DFT results

We ran rev-vdW-DF2 on monoclinic benzene (C6H6) and found that its average electron effective mass is 1.48 m_0.